Simulation summary

initially bare InP(110), after adsorbing 10.9 I per nm², 1.47 nm² cell by r2SCAN+rVV10 (remark: a rebuilt layer, which a real surface needn't reach; from a provisional projection) -> mean P–In back-bond ICOHP on the unmodified surface (bonds that stay intact, surface P later lifted and bonded to 1 added I) -5.07 eV, post-modification average ICOHP of the intact back-bonds to In from a raised surface P coordinated to 1 added I -4.40 eV